{"formula": "HfSeTe", "case": "two-dimensional crystal", "xc": "MACE-MPA-0 (machine-learned potential)", "remark": "doubtful: it includes the strain energy of another functional's geometry", "ΔEf [eV/atom]": -1.10}
{"formula": "nickel indium antimonide (Ni₂InSb)", "sg": "Pmn2₁", "xc": "DFT (r2SCAN)", "remark": "doubtful: it includes the strain energy of another functional's geometry", "ΔEf [eV/atom]": -0.15}
{"formula": "PdPtGeSi", "sg": "Pm", "case": "1 + 1 superlattice", "xc": "MACE-MPA-0 (machine-learned potential)", "ΔEf [eV/atom]": -0.54}
{"formula": "2H-copper(I) aluminate", "sg": "P6₃/mmc", "xc": "MACE-MPA-0 (machine-learned potential)", "ΔEf [eV/atom]": -2.21}
{"formula": "intermetallic TiWCo₄", "sg": "F4̄3m", "xc": "DFT (PBEsol)", "remark": "doubtful: it includes the strain energy of another functional's geometry", "ΔEf [eV/atom]": -0.14}
{"formula": "NbWMo₂C₂Si₂", "sg": "P3m1", "case": "2 + 2 superlattice", "xc": "PET-OMat-S (machine-learned potential)", "ΔEf [eV/atom]": -0.15}
{"formula": "PbSnSSe", "sg": "Pmm2", "xc": "MACE-MPA-0 (machine-learned potential)", "ΔEf [eV/atom]": -0.49}
{"formula": "In₃AlPNSb₂", "sg": "Pmm2", "case": "1 + 1 superlattice", "xc": "PET-OMAD-S (machine-learned potential)", "ΔEf [eV/atom]": 0.00}
{"formula": "SnGeSe2", "sg": "Cm", "xc": "DFT-LDA", "ΔEf [eV/atom]": -0.38}
{"formula": "intermetallic Fe₄CoCuNi₂", "sg": "P4/mmm", "case": "1 + 1 superlattice", "xc": "DFT (PBEsol)", "remark": "doubtful: it includes the strain energy of another functional's geometry", "ΔEf [eV/atom]": 0.04}
{"formula": "TiPtSe₂Te₂", "sg": "P3m1", "case": "2 + 2 superlattice", "xc": "PET-MAD-S 1.6 (machine-learned potential)", "ΔEf [eV/atom]": -0.75}
{"formula": "BaPbHfSnO₆", "sg": "P4/mmm", "case": "2 + 2 superlattice", "xc": "SCAN", "remark": "doubtful: it includes the strain energy of another functional's geometry", "ΔEf [eV/atom]": -2.65}